Cs5Na4Ce3F18 in P1, no. 1 by r2SCAN+U => ρ 4.35 g/cm³, energy above the convex hull of competing phases 34 meV atom⁻¹
SiB2O5 in I-4, no. 82 by DFT (PBE) => net spin moment 0.00 μB/atom
Pt2B in P-3m1 by DFT (PBE) => net spin moment 0.00 μB/atom
VMn2 in I4/mmm by r2SCAN meta-GGA => average volume per atom 14.0 Å³ per atom
Li2HgB2 in P-6m2, no. 187 by DFT (PBE) => ρ 5.99 g/cm³, energy above the convex hull of competing phases 98 meV atom⁻¹, cohesive energy E_c 3.38 eV/atom, D(E_F) 0.24 per eV per atom
BeAl2S4 in Fd-3m, no. 227 by r2SCAN+rVV10 => formation energy from the elements -1.25 eV/atom
LaOsIrSi2 in I-4m2 by DFT (PBE) => ρ 10.70 g/cm³, energy above the convex hull of competing phases -23 meV atom⁻¹, cohesive energy E_c 6.70 eV/atom, D(E_F) 0.47 per eV per atom
CeTa4B5 in Cmcm by DFT (PBE) => ρ 11.83 g/cm³, energy above the convex hull of competing phases 16 meV atom⁻¹, cohesive energy E_c 7.54 eV/atom, D(E_F) 0.46 per eV per atom
Re6SiB2 in Pbcn, no. 60 by r2SCAN meta-GGA => average volume per atom 12.2 Å³ per atom
NaLiSiS3 in Pna21, no. 33 by r2SCAN+rVV10 => theoretical smallest direct gap 3.62 eV
V2H (divanadium hydride) in P42/mnm, no. 136 by r2SCAN meta-GGA => ρ 5.94 g/cm³, cohesive energy E_c 4.02 eV/atom, D(E_F) 0.63 per eV per atom
Tc3Rh in Pmmn, no. 59 by r2SCAN meta-GGA => shear modulus 171 GPa, elastic modulus 435 GPa
V2F9 in R-3, no. 148 by r2SCAN+U (remark: the magnetic order is undecided) => maximum on-site magnetic moment 1.51 μ_B, spontaneous magnetization 0.06 T
Mn2FeCl6 in Pnnm, no. 58 by a study of an altermagnet's splitting in HSE06 (with r2SCAN+rVV10's k-mesh correction) (remark: from a coarse k-mesh) => average altermagnetic spin splitting (HSE06) 0.097 eV
Fe3CoP8 in P2/m, no. 10 by r2SCAN meta-GGA => formation energy from the elements -0.44 eV/atom
USi3O9 in P-6c2 by r2SCAN+rVV10 => average volume per atom 16.2 Å³ per atom
Nb2O2F3 in C2/c, no. 15 by DFT (PBE) => net spin moment 0.00 μB/atom
cubic perovskite CsHgF3 by DFT (PBE) => formation energy from the elements -1.98 eV/atom
RbKCu2Se4 in P4/m, no. 83 by r2SCAN meta-GGA => formation energy from the elements -0.68 eV/atom
Eu2Ga3Ge in P6/mmm by r2SCAN meta-GGA => incompressibility 55 GPa
LiCuO2 in C2/m by r2SCAN meta-GGA => net Bader charge of oxygen -1.09 e
Bi2MnTe4 in R-3m by r2SCAN+rVV10 => ρ 7.21 g/cm³, energy above the convex hull of competing phases 6 meV atom⁻¹, cohesive energy E_c 2.99 eV/atom
Li5Cu(CN)6 in P31m, no. 157 by r2SCAN meta-GGA => average volume per atom 13.2 Å³ per atom
NaMn2CrO6 in Cm, no. 8 by r2SCAN+rVV10 (remark: the magnetic order is undecided) => net spin moment 0.30 μB/atom